diamond cubic silicon, Pt at a substitutional site complexed with a Na interstitial, charge 0, spin 1/2, about C1 symmetry, nucleus: Si with 4 Si at 2.33 to 2.36 Å, 3.96 Å from the atom with the most spin / hybrid DFT (HSE06) (remark: the ground state is unsure; the isotropic part lacks core polarization) / ²⁹Si isotropic hf coupling (A_xx + A_yy + A_zz)/3 -20.4 MHz / axial component b of the ²⁹Si hyperfine tensor (A∥ = a + 2b) -3.74 MHz
hydroxylated α-Al2O3(0001), with 15.3 bridging OH per nm², band of the C-C stretch of CH2 bonded to C and Ru (mixed with the C-C stretch of CH3 bonded to C; the lower in wavenumber of 2 such; one mode per cell) at the reacting site after the step Ru(dmbd)(CO)3 → Ru(dmbd)(CO)2* + CO (dmbd = 2,3-dimethylbutadiene), 1.4 nm² cell / r²SCAN+rVV10 (remark: such values missed their lab check in r2SCAN+rVV10; the product may have lower forms) / harmonic vibrational frequency 1279 1/cm
low-cristobalite SiO2(101) carrying 4.9 single (Q³) SiOH groups per 100 Å², reaction O-H* + SiMe2Cl2 → O-SiMe2Cl* + HCl (first ligand exchange), 1.63 nm² supercell / HSE06-D3(BJ)//r²SCAN+rVV10 / calculated thin-slab E_g including surface states prior to reaction 7.75 eV / highest occupied orbital energy E_HOMO of the unreacted slab (vacuum level at zero) -9.20 eV / slab LUMO energy relative to vacuum before the reaction step -1.44 eV / calculated thin-slab band gap including surface states at the transition state 6.55 eV / calculated thin-slab E_g including surface states after reaction and desorption of any gaseous byproduct 7.15 eV / E_HOMO (slab, vs. vacuum, after reaction, any gas product removed) -8.29 eV
bare InAs(110), etch step *InCl + Cl2(g) → *InCl-Cl + Cl (on 1 As), where Cl is shared with In (Cl2 splitting its Cl-Cl bond; once the site has reacted with 1 Cl2), 1.57 nm² cell / HSE06-D3(BJ)//r²SCAN+rVV10 (remark: not checked against measurements; a barrierless path may exist; a higher saddle may lie on the way; a lower path may exist; the saddle covers only a later part of the step) / E_a from the initial state of the path 0.57 eV / TS energy relative to separated reactants -2.19 eV
amorphous gallium-zinc oxide (2:1 Ga:Zn), Ga atom (bonded to 4 O; 3.25 Å from the defect) at an O vacancy (charge +2; the missing O was bonded to 2 Ga and 1 Zn; nearest metals Zn at 2.2 Å, Ga at 2.7 Å, Ga at 3.3 Å, Ga at 3.5 Å and Zn at 3.5 Å) / HSE06 on r²SCAN geometries (remark: such values missed their lab check; a learned potential made the glass) / ⁷¹Ga QCC (C_Q) 18.8 MHz
amorphous In-Ga-Zn-O (In:Ga:Zn = 10:1:1), O atom (bonded to 3 In and 1 Zn; 3.15 Å from the defect) at interstitial H (charge +1; as a hydroxyl; nearest metals In at 2.7 Å, In at 2.7 Å, In at 2.9 Å, Zn at 3.1 Å and In at 3.1 Å) / HSE06 on r²SCAN geometries (remark: such values missed their lab check; a learned potential made the glass) / nuclear quadrupole coupling constant C_Q of ¹⁷O 3.82 MHz
3C-SiC [F-43m], B on C's site next to O on C's site, 3C polytype, charge +1, Cs symmetry, local vibrational mode: the only one, mainly a stretch of Si-B / RPBE at r²SCAN's lattice (remark: may lie within the host's longitudinal optical band) / harmonic frequency 957 1/cm
wurtzite AlN [P63mc], Ta on Al's site, charge 0, spin 1, about C3v symmetry, nucleus: N with 3 Al at 1.87 to 1.88 Å and 1 Ta at 2.21 Å, 2.21 Å from the atom with the most spin / r²SCAN on HSE06 geometries / e²Qq/h (¹⁴N) 0.43 MHz / Voronoi spin population of the atom 0.079 electrons
amorphous HfO2 with 6.7 OH groups/nm², surface O atom (bonded to 2 H and Hf; donating an H bond to O; 3.0 Å below the adsorbate-free surface's top heavy atom) beside reacted SiBr4 (split into Br3Si (on O) and Br (on Hf)), adsorbed at an areal density of 0.84/nm² / r²SCAN on r²SCAN+rVV10 geometries (remark: one small patch, and a learned potential made the glass; other products may be lower) / net Bader charge of the oxygen atom in the ground state -1.34 e / Bader charge of O with the core hole (hole charge included) -1.05 e
tetragonal BaTiO3 [P4mm], Ir on Ti's site / r²SCAN with HSE06 band edges (remark: the perfect host is probably unstable at 0 K; spin-orbit coupling matters here, and is left out; less sure for a partly filled d or f shell; a charge may not be stable; the host's gap is unsure) / ε(2+/+) − E_v 1.52 eV / E_c − ε(2+/+) 1.78 eV / ε(+/0) − E_v 1.71 eV / E_c − ε(+/0) 1.60 eV / ε(0/-) − E_v 1.77 eV / E_c − ε(0/-) 1.54 eV
bare TiN(100), one impact of a neutral 25 eV Xe atom, incident along the normal, on a line that passes 1.08 Å from N at the top and 1.12 Å from Ti 0.2 Å below the top, slab at 0 K, depths below the host's highest atom, negative above it / r²SCAN molecular dynamics (remark: one trajectory, not a mean) / E_kin of the projectile at 60.6 fs 6.45 eV / E_kin of the projectile at 102.7 fs 0.05 eV / E_kin of the projectile at 175.7 fs 4.76 eV / E_kin of the projectile at 198.1 fs 7.20 eV / E_kin of the projectile at 216.1 fs 8.86 eV / E_kin of the projectile at 250.6 fs 10.02 eV
monoclinic ZrO2 [P21/c], Co on Zr's site, charge +2, spin 5/2, about C1 symmetry, nucleus: O with 1 Co at 2.18 Å and 2 Zr at 2.25 to 2.30 Å, 2.18 Å from the atom with the most spin / hybrid DFT (HSE06) (remark: a lower, rearranged state exists; the ground state is unsure) / ¹⁷O hyperfine coupling (A_xx + A_yy + A_zz)/3 -20.1 MHz / ¹⁷O anisotropic hfi parameter (A∥ − a)/2 -24.3 MHz / quadrupolar coupling constant χ of oxygen-17 -14.3 MHz / electric field gradient asymmetry parameter 0.19 / Voronoi spin population of the atom 0.983 electrons / l = 0 projected spin population in the atom's PAW sphere 0.019 electrons